| compound | space group | case | theory | remark | result |
|---|---|---|---|---|---|
| ordered Hf0.5Zr0.5O2 | Pc | complex formed by an aluminum-on-hafnium substitution and a lanthanum-on-zirconium substitution, chemically ordered alloy | HSE06 hybrid DFT | the host may rearrange around Al_Hf–La_Zr(+1); a lower state of Al_Hf–La_Zr(+1) may be missing; Al_Hf–La_Zr can rearrange into a lower defect; the host may rearrange around La_Zr(+1) | pair binding energy (energy released on pairing) for Al(Hf)⁰ + La(Zr)¹⁺ ⇌ (Al(Hf)-La(Zr))¹⁺ 1.82 eV |
| aluminum arsenide | - | titanium-on-aluminum substitution | r2SCAN with HSE06 band edges | - | donor level (1+/0) above E_v 1.01 eV; donor level (1+/0) below E_c 1.08 eV; acceptor level (0/1−) above E_v 1.81 eV; acceptor level (0/1−) below E_c 0.28 eV |
| cobalt pyrophosphate | P-1 | (001) surface plane, outermost layer 2 O, subsurface Co | r2SCAN+U | - | energy separation of unfilled surface states below the conduction-band bottom 0.16 eV; mean in-plane tensile surface stress 2.2 N/m |
| Cu2MgLa2 | P4/mbm | (201) surface plane, outermost layer Cu, subsurface La | r2SCAN meta-GGA | - | mean in-plane tensile surface stress 0.7 N/m |
| ZnIn2Se2Te2 | I-4 | configurationally random alloy | HSE06 hybrid DFT | - | calculated band gap 1.7 eV |
| ordered Hg0.25Zn0.75Te | Pmn2_1 | aluminum-on-zinc substitution, 2a (0, 0.83, 0.5), allowed μ_i giving the lowest defect ΔH_f | r2SCAN+rVV10 with HSE06 band edges | - | formation energy for E_F in the middle of the band gap 0.36 eV |
| AlSc5 | Cmmm | (110) surface plane, outermost layer a half layer of Sc, subsurface Sc and Sc | r2SCAN meta-GGA | - | local magnetic moment of the topmost Sc atoms 0.41 μB |
| orthorhombic magnesium germanium nitride | - | iron-on-magnesium substitution, growth conditions giving the lowest defect formation energy | r2SCAN with HSE06 band edges | - | formation energy for E_F in the middle of the band gap 1.74 eV |
| chiolite Al3Na5F14 | - | (100) surface plane, outermost layer 2 Na, subsurface a half layer of F and 2 F, from the bulk band edges | HSE06 hybrid DFT | - | ionization potential 8.5 eV |
| BaCl2·H2O | Pnma | N on O's site | r2SCAN with HSE06 band edges | - | emission FWHM at 300 K for electron capture in charge state 0 0.69 eV |
| VTiMnSe2S2 | Cm | (010) surface plane, outermost layer VTiMnSe2S2, subsurface VTiMnSe2S2, from the bulk band edges | r2SCAN meta-GGA | - | ionization potential 5.4 eV |
| cubic scandia | - | complex formed by a nitrogen-on-oxygen substitution and a scandium vacancy | HSE06 hybrid DFT | - | transition level (4+/2+) above E_v 1.11 eV; transition level (4+/2+) below E_c 4.59 eV; double donor level (2+/1+) above E_v 2.31 eV; double donor level (2+/1+) below E_c 3.39 eV; donor level (1+/0) above E_v 2.46 eV; donor level (1+/0) below E_c 3.23 eV |